First-principles data

[LDA on r²SCAN+rVV10 geometries] K_Li at the 180° (11-20) DW in R3c-LiNbO3, wall of Y type, charge 0, defect at (0.25, 0.25, 0.25) in the non-polar parent phase's rhombohedral cell, coverage of one defect per 82 Å² of wall (remark: not checked against measurements): ΔE‡ of the domain-wall step through the defect, easier direction = 0.056 eV, harder-direction activation barrier for a domain-wall step across the defect = 0.145 eV, overall barrier to wall passage through the defect, lower-barrier direction = 0.277 eV, overall migration barrier of the domain wall past the defect in the harder direction = 0.280 eV, clean-wall barrier for an equal wall area = 0.141 eV
[PBEsol on r²SCAN+rVV10 geometries] B substituting for Al at the 180° domain wall on (21-30) in wurtzite AlN, IDB*-type boundary kinked every 2½ cells, advancing by displacement of its kinks, defect in the 0 charge state, 82 Å² of wall per defect (remark: not checked against measurements): ΔE‡ of the domain-wall step through the defect, easier direction = 0.728 eV, harder-direction activation barrier for a domain-wall step across the defect = 0.732 eV, overall barrier to wall passage through the defect, lower-barrier direction = 1.139 eV, overall migration barrier of the domain wall past the defect in the harder direction = 1.139 eV, clean-wall barrier for an equal wall area = 0.940 eV
[LDA on r²SCAN+rVV10 geometries] Y-for-Hf substitution at the (100)-plane 180° ferroelectric domain wall in o-phase (Pca2_1) HfO2, tetragonal mode preserved across the wall, polar layers in registry, charge state -1, defect at (0.5, 0, 0.5) in the nonpolar parent cell, one defect per 51 Å² of wall, wall motion with O remaining inside its cation tetrahedron (remark: not checked against measurements; the fixed cell favours places midway through a step; depends on the cell's width; uncorrected for its images' field, which can attract the wall): ΔE‡ of the domain-wall step through the defect, easier direction = 0.262 eV, harder-direction activation barrier for a domain-wall step across the defect = 0.265 eV, overall barrier to wall passage through the defect, lower-barrier direction = 0.354 eV, overall migration barrier of the domain wall past the defect in the harder direction = 0.356 eV
[HSE06 on r²SCAN+rVV10 geometries] Zr in place of Nb at the 180° domain wall on (11-20) in R3c LiNbO3, the Y wall, charge -1, defect at (0.5, 0.5, 0.5) of the non-polar parent's rhombohedral cell, one defect per 82 Å² of wall (remark: not checked against measurements; uncorrected for its images' field, which can attract the wall): ΔE‡ of the domain-wall step through the defect, easier direction = 0.102 eV, harder-direction activation barrier for a domain-wall step across the defect = 0.103 eV, overall barrier to wall passage through the defect, lower-barrier direction = 0.328 eV, overall migration barrier of the domain wall past the defect in the harder direction = 0.330 eV
[LDA on r²SCAN+rVV10 geometries] O substituting for N at the 180° domain wall on (21-30) in wurtzite AlN, IDB*-type boundary kinked every 2½ cells, advancing by displacement of its kinks, defect in the +1 charge state, 123 Å² of wall per defect (remark: not checked against measurements; uncorrected for its images' field, which can attract the wall): ΔE‡ of the domain-wall step through the defect, easier direction = 1.039 eV, harder-direction activation barrier for a domain-wall step across the defect = 1.042 eV, overall barrier to wall passage through the defect, lower-barrier direction = 1.588 eV, overall migration barrier of the domain wall past the defect in the harder direction = 1.600 eV
[LDA on r²SCAN+rVV10 geometries] Zn substituting for Al at the 180° domain wall on (21-30) in wurtzite AlN, IDB*-type boundary kinked every 2½ cells, advancing by displacement of its kinks, defect in the -1 charge state, 82 Å² of wall per defect (remark: not checked against measurements; uncorrected for its images' field, which can attract the wall): ΔE‡ of the domain-wall step through the defect, easier direction = 0.887 eV, harder-direction activation barrier for a domain-wall step across the defect = 0.892 eV, overall barrier to wall passage through the defect, lower-barrier direction = 1.098 eV, overall migration barrier of the domain wall past the defect in the harder direction = 1.132 eV
[r²SCAN+rVV10] proton bonded to O at the 180° domain wall on (100) in polar orthorhombic (Pca2₁) Hf0.5Zr0.5O2, with the tetragonal pattern reversed and the polar layers in register, cations ordered in planes that alternate along c, charge +1, defect at (0.25, 0.75, 0.25) of the non-polar parent's cell, 3-fold O site, one defect per 51 Å² of wall, wall moving with oxygen crossing the cation plane (remark: not checked against measurements; uncorrected for its images' field, which can attract the wall): ΔE‡ of the domain-wall step through the defect, easier direction = 0.014 eV, harder-direction activation barrier for a domain-wall step across the defect = 0.239 eV, overall barrier to wall passage through the defect, lower-barrier direction = 0.463 eV, overall migration barrier of the domain wall past the defect in the harder direction = 0.477 eV
[PBEsol on r²SCAN+rVV10 geometries] N-for-O substitution at the (010)-plane 180° ferroelectric domain wall in o-phase (Pca2_1) HfO2, tetragonal order reversed and polar layers in registry across the DW (local Pbca structure), defect charge -1, site (0.25, 0.75, 0.25) of the nonpolar reference cell, O site coordination 3, 1 defect/53 Å² of DW, DW propagation by O displacement across the cation plane (remark: not checked against measurements; uncorrected for its images' field, which can attract the wall): ΔE‡ of the domain-wall step through the defect, easier direction = 0.801 eV, harder-direction activation barrier for a domain-wall step across the defect = 0.846 eV, overall barrier to wall passage through the defect, lower-barrier direction = 0.855 eV, overall migration barrier of the domain wall past the defect in the harder direction = 0.890 eV
[LDA on r²SCAN+rVV10 geometries] Sr-for-Hf substitution at the (010)-plane 180° ferroelectric domain wall in o-phase (Pca2_1) HfO2, Pbca-like wall, tetragonal mode reversed, polar layers in registry, charge state -2, defect at (0, 0, 0) in the nonpolar parent cell, one defect per 53 Å² of wall, wall motion with O passing through the cation plane (remark: not checked against measurements; uncorrected for its images' field, which can attract the wall): ΔE‡ of the domain-wall step through the defect, easier direction = 0.788 eV, harder-direction activation barrier for a domain-wall step across the defect = 0.887 eV, overall barrier to wall passage through the defect, lower-barrier direction = 1.004 eV, overall migration barrier of the domain wall past the defect in the harder direction = 1.098 eV
[PBEsol on r²SCAN+rVV10 geometries] a vacancy of O at the 180° domain wall on (010) in polar orthorhombic (Pca21) HfO2, with the tetragonal pattern reversed and the polar layers in register, which is locally Pbca, at +1% biaxial strain across the polar axis, charge +2, defect at (0.25, 0.25, 0.25) of the non-polar parent's cell, 4-fold O site, one defect per 53 Å² of wall, wall moving with oxygen crossing the cation plane (remark: not checked against measurements; uncorrected for its images' field, which can attract the wall): ΔE‡ of the domain-wall step through the defect, easier direction = 1.217 eV, harder-direction activation barrier for a domain-wall step across the defect = 1.247 eV, overall barrier to wall passage through the defect, lower-barrier direction = 1.296 eV, overall migration barrier of the domain wall past the defect in the harder direction = 1.296 eV
[r²SCAN on r²SCAN+rVV10 geometries] O vacancy at the 180° domain wall on (100) in polar orthorhombic (Pca2₁) Hf0.5Zr0.5O2, with the tetragonal pattern reversed and the polar layers in register, cations ordered in planes that alternate along c, charge 0, defect at (0.25, 0.25, 0.25) of the non-polar parent's cell, 4-fold O site, one defect per 51 Å² of wall, wall moving with oxygen crossing the cation plane (remark: not checked against measurements): ΔE‡ of the domain-wall step through the defect, easier direction = 0.045 eV, harder-direction activation barrier for a domain-wall step across the defect = 0.188 eV, overall barrier to wall passage through the defect, lower-barrier direction = 0.209 eV, overall migration barrier of the domain wall past the defect in the harder direction = 0.231 eV, clean-wall barrier for an equal wall area = 0.105 eV
[LDA on r²SCAN+rVV10 geometries] Hf substituting for Ga at the 180° domain wall on (10-10) in wurtzite GaN, inversion domain boundary of zigzag IDB* type, charge state +1, wall area per defect 99 Å², wall advancing as a flat plane (remark: not checked against measurements; uncorrected for its images' field, which can attract the wall): ΔE‡ of the domain-wall step through the defect, easier direction = 3.022 eV, harder-direction activation barrier for a domain-wall step across the defect = 3.037 eV, overall barrier to wall passage through the defect, lower-barrier direction = 3.540 eV, overall migration barrier of the domain wall past the defect in the harder direction = 3.579 eV
[r²SCAN on r²SCAN+rVV10 geometries] polar orthorhombic Pca2₁ Hf0.5Zr0.5O2 with Si on an Hf site paired with a vacant O site at the 180° domain wall on (010), wall propagation by O passage through the cation plane, tetragonal mode flipped with zero polar-layer shift (local Pbca stacking), (001)-layered cations, total defect charge 0, sites (0, 0, 0) and (0.25, -0.25, -0.25) of the nonpolar prototype cell, 3-fold O site, areal pair density 1/(53 Å²) (remark: not checked against measurements; the defect partly reverses its neighbours; a lower path may be missing; an upper bound): ΔE‡ of the domain-wall step through the defect, easier direction = 0.355 eV, harder-direction activation barrier for a domain-wall step across the defect = 0.885 eV, overall barrier to wall passage through the defect, lower-barrier direction = 1.695 eV, overall migration barrier of the domain wall past the defect in the harder direction = 1.759 eV
[r²SCAN+rVV10] N in place of O at the 180° domain wall on (010) in polar orthorhombic (Pca21) ZrO2, with the tetragonal pattern reversed and the polar layers in register, which is locally Pbca, charge -1, defect at (0.25, 0.25, 0.25) of the non-polar parent's cell, 4-fold O site, one defect per 54 Å² of wall, wall moving with oxygen crossing the cation plane (remark: not checked against measurements; uncorrected for its images' field, which can attract the wall): ΔE‡ of the domain-wall step through the defect, easier direction = 0.666 eV, harder-direction activation barrier for a domain-wall step across the defect = 0.673 eV, overall barrier to wall passage through the defect, lower-barrier direction = 0.733 eV, overall migration barrier of the domain wall past the defect in the harder direction = 0.737 eV